DFT results

GeS (germanium monosulfide) in P42/mnm by r2SCAN → ρ 4.17 g/cm³, atomisation energy per atom 3.57 eV/atom [observed: GeS (Pnma): cohesive energy 715 kJ/mol (heats of formation); GeS (amorphous): density 3.31 g/cm³]
AcSnGe in Cmcm by LDA → total magnetic moment per atom 0.00 Bohr magnetons per atom
HgAl4 in P21/m by r2SCAN → formation energy per atom 0.03 eV/atom
Pd9Zn9Si2 in P4/mmm by r2SCAN → volume per atom 13.9 Å^3/atom
Ti2ZnN in Cmcm by r2SCAN → formation energy per atom -1.18 eV/atom
Ni19FeO20 in C2/m, neutral point defect v_{Ni} by r2SCAN+U → change in net spin moment caused by a single vacancy 2 Bohr magnetons
Mg4CdTe5 in I-4 by HSE06 → calculated E_g (direct) 2.95 eV, calculated SOC-corrected band gap 2.66 eV
LiRuO3 in R-3 by r2SCAN → total magnetic moment per atom 0.00 Bohr magnetons per atom
Cu15O8 in R-3m by r2SCAN → bulk modulus B 92 GPa
LiPdF6 in R-3 by r2SCAN+rVV10 → formation energy per atom -1.76 eV/atom
ZnNi4O6 in Cmcm by r2SCAN → maximum local magnetic moment 1.59 Bohr magnetons, spontaneous magnetization 0.00 T, absolute value of the spin polarization at E_F 0.00 %, lowest energy among non-FM spin configurations, referenced to FM -55 meV per magnetic atom
IrGa in P213, (201) surface by r2SCAN → vacuum work function 4.90 eV
TaNiBe in Imma by r2SCAN → ρ 11.49 g/cm³, atomisation energy per atom 5.75 eV/atom, D(E_F) 0.749 per eV per atom
SrCoSi in P4/nmm by r2SCAN → bulk modulus B 42 GPa
Zn16Sn16BiAs8P23 in P2 by r2SCANh → formation energy per atom -0.26 eV/atom
MgAs2O5 in P-1 by r2SCAN → volume per atom 15.9 Å^3/atom
Ti2WO7 in P21/m by r2SCAN+rVV10 → calculated energy band gap 0.00 eV
(0001) Ni43Au14BeSi surface in P3, slab: large by r2SCAN → E_ad of O using r²SCAN 2.82 eV, ΔE_OOH* (r2SCAN) 4.46 eV, atomic oxygen adsorption energy minus OOH adsorption energy from the r²SCAN meta-GGA -1.63 eV
La2Cu2O5 in Pm by r2SCAN+U → formation energy per atom -2.38 eV/atom
Ta3NbMn4Co8Sb8 in R3m by r2SCAN → formation energy per atom -0.27 eV/atom
Y3Ir3Si in C2/m by r2SCAN → formation energy E_f of the most favorable swap defect between two different elements 1.43 eV
SiPoO4 in I41/amd by r2SCAN → E_ST (hole) 0.34 eV, STH level depth 1.98 eV
Ga2Al7As9 in P3m1 by r2SCAN+rVV10 → modulus of rigidity (G) 45 GPa, Young's modulus 114 GPa
CuZnAl2GeSi2BN8 in P2 by HSE06 → total magnetic moment per atom 0.00 Bohr magnetons per atom
Zr8Co7Bi8 in F-43m by BEEF-vdW → ρ 9.62 g/cm³, E_hull (compound itself excluded from the hull) 47 meV atom⁻¹, D(E_F) 0.39 per eV per atom
Bi4ThO12 in P-31m by r2SCAN+rVV10 → volume per atom 15.4 Å^3/atom
TiAs2O7 in C2/c, neutral O vacancy by r2SCAN → change in net spin moment caused by a single vacancy 0.00 Bohr magnetons
Ag2Al6AsP3S4 in Pmc21 by r2SCAN → volume per atom 21.2 Å^3/atom
NaSiBO4 in Cc by r2SCAN → E_hull (compound itself excluded from the hull) 14 meV atom⁻¹
NaBa3NbO6 in R-3c by r2SCAN → total magnetic moment per atom 0.00 Bohr magnetons per atom
ScTi2Tc4 in R-3m, (10-17) surface by r2SCAN → surface energy σ 2.56 J/m^2
Sc5AsS6 in P1 by r2SCAN → volume per atom 21.3 Å^3/atom